First-principles data

ordered Al0.5In0.5P (P-4m2) was studied in HSE06 hybrid DFT (remark: doubtful: it includes the strain energy of another functional's geometry), where its ΔE_mix vs. F-43m InP and F-43m AlP equals 13.02 meV atom⁻¹.

Within WC, ordered Al0.25In0.75P (P-43m) (remark: doubtful: it includes the strain energy of another functional's geometry) is found to have a ΔE_mix vs. F-43m InP and F-43m AlP of 7.793 meV atom⁻¹.

Within DFT (PBEsol), ordered Al0.75In0.25P (P-43m) (remark: doubtful: it includes the strain energy of another functional's geometry) is found to have a ΔE_mix vs. F-43m InP and F-43m AlP of 8.458 meV atom⁻¹.